Computed values

| Crystal | System | Method | Remark | net Bader charge of the hafnium atom in the ground state [e] | net Bader charge of the core-ionized hafnium atom, core-hole charge included [e] |
|---|---|---|---|---|---|
| monoclinic HfO2(-111) hydroxylated to 2.3 bridged and 2.3 terminal OH groups/nm² | surface Hf atom (bonded to 6 O and H; 1.6 Å below the adsorbate-free surface's top heavy atom) beside the adsorbed product of the step O-Hf(NEtMe)3* → O-HfH(NEtMe)2* + MeN=CHMe (earlier: Hf(NEtMe)4 binds at O-H and loses NEtMe as HNEtMe), adsorbate coverage of 0.76 per nm² | r2SCAN on r2SCAN+rVV10 geometries | the product may have lower forms | 2.61 | 2.73 |